Calculated properties

| Formula | System | Functional | Remark | Shift of the onset of the O K-edge absorption (relative to the same atom without the defect) [eV] | Shift of the centroid of the O K-edge absorption (relative to the same atom without the defect) [eV] |
|---|---|---|---|---|---|
| amorphous indium-zinc oxide (5:1 In:Zn) | O atom (of a hydroxyl; neighbours In at 2.18 Å (which has 6 O), In at 2.19 Å (5 O), In at 2.32 Å (6 O); H at 0.983 Å; 0.98 Å from the defect) at interstitial H (charge +1; as a hydroxyl; nearest metals Zn at 2.3 Å, In at 2.4 Å, In at 2.4 Å, In at 2.6 Å and In at 3.7 Å) | LAK with a full core hole on r²SCAN geometries | such values missed their lab check; a learned potential made the glass | 2.40 | 1.32 |